Computed values

GeSi$_{3}$O$_{8}$ (#71), (001) biaxial strain, ε = +1.5%
functional: LDA
computed minimum vertical band gap: 3.486 eV

Hg$_{6}$SSe$_{2}$Te$_{3}$ (#156)
functional: HSEsol
computed band gap E$_{g}$: 0.0 eV

Sc3PO7 (R3m)
functional: MACE-MPA-0 (machine-learned potential)
elastic stiffness c44: 48.45 GPa
Hill-averaged Poisson ratio: 0.362
polycrystalline longitudinal elastic wave velocity v$_{l}$: 7.121 km/s
transverse acoustic velocity v$_{T}$ in polycrystalline form: 3.308 km/s
Θ$_{D}$ (elastic): 465.9 K

rhombohedral LiNbO$_{3}$ (#161), initial space group R3c
functional: SevenNet-l3i5 (machine-learned potential)
total-energy difference E − E_R$\bar{3}$c: -30.11 meV/atom